## bare monoclinic HfO2(-111), surface Hf atom (bonded to 6 O, and to O of the adsorbate; 1.3 Å below the adsorbate-free surface's top heavy atom; one of 2 alike) beside reacted HCOOH (split into CHO2 (on Hf) and H (on O)), coverage 0.76 per nm²
PBEsol ΔSCF on r2SCAN+rVV10 geometries results
remark: its lab check passed, but had no case like this; its calibration, in a metal, may not carry over; other products may be lower; less sure for a transition metal in a compound
core-level Hf 4f7/2 binding energy (from the vacuum level of the adsorbate-free surface, calibrated to one measured line): 21.34 eV

## α-cristobalite SiO2 (101) with silanol number α_OH = 4.9 nm⁻² (single silanols), Hf atom (in C8H21HfO4; bonded to 4 O, and to 2 O of the surface) of reacted Hf(OEt)4 (turned into C8H21HfO4 (with H from the slab, on O)), surface coverage 0.61 nm⁻²
HSE06 ΔSCF on r2SCAN+rVV10 geometries results
remark: its lab check passed, but had no case like this; its calibration, in a metal, may not carry over; other products may be lower; less sure for a transition metal in a compound
core-level Hf 4f7/2 binding energy (from the vacuum level of the adsorbate-free surface, calibrated to one measured line): 21.42 eV

## uncovered (0001) face of ruthenium, Hf atom (bonded to 3 N and 5 C) of intact adsorbed HfCp(NMe2)3, surface coverage 0.99 nm⁻²
r2SCAN ΔSCF on r2SCAN+rVV10 geometries results
remark: its lab check passed, but had no case like this; its calibration, in a metal, may not carry over; less sure for a transition metal in a compound
core-level Hf 4f7/2 binding energy (from the Fermi level, calibrated to one measured line): 15.86 eV